| compound | system | theory | remark | result |
|---|---|---|---|---|
| amorphous TiSi with one Ti atom replaced by Ir | mean value over the sites sampled | r²SCAN | not checked against measurements; a learned potential made the glass; some hops differ from the host atom's; sites were chosen for an easy hop of the host's atom | solute–vacancy binding energy for an adjacent Ti vacancy (positive = attraction) -0.42 eV; difference in vacancy-mediated diffusion activation energy from Ti self-diffusion, taken as barrier difference less vacancy binding energy 0.17 eV |
| amorphous Ti42Si8N50 with one Ti atom replaced by P | mean value over the sites sampled | RPBE on r²SCAN geometries | not checked against measurements; a learned potential made the glass; some hops differ from the host atom's; sites were chosen for an easy hop of the host's atom | solute–vacancy binding energy for an adjacent Ti vacancy (positive = attraction) 0.86 eV |
| Be on Ti's site in amorphous Ti35Al15N50 | mean over sites | r²SCAN | not checked against measurements; a learned potential made the glass; only 1 site gave a value; sites were chosen for an easy hop of the host's atom | solute–vacancy binding energy for an adjacent Ti vacancy (positive = attraction) -0.51 eV; Em into a neighbouring V_Ti 0.29 eV; difference in vacancy-mediated diffusion activation energy from Ti self-diffusion, taken as barrier difference less vacancy binding energy 0.18 eV |
| Ag on Ti's site in amorphous Ti42Si8N50 | mean over sites | RPBE on r²SCAN geometries | not checked against measurements; a learned potential made the glass; only 2 sites gave a value; sites were chosen for an easy hop of the host's atom | solute–vacancy binding energy for an adjacent Ti vacancy (positive = attraction) -0.23 eV |
| amorphous Ti38B25N37 with one Ti atom replaced by Zn | mean value over the sites sampled | PBEsol on r²SCAN geometries | not checked against measurements; a learned potential made the glass; sites were chosen for an easy hop of the host's atom | solute–vacancy binding energy for an adjacent Ti vacancy (positive = attraction) 0.23 eV |
| Pd on Ti's site in amorphous Ru50Ti50 | mean over sites | RPBE on r²SCAN geometries | not checked against measurements; a learned potential made the glass; only 1 site gave a value; sites were chosen for an easy hop of the host's atom | solute–vacancy binding energy for an adjacent Ti vacancy (positive = attraction) 0.07 eV; Em into a neighbouring V_Ti 0.86 eV |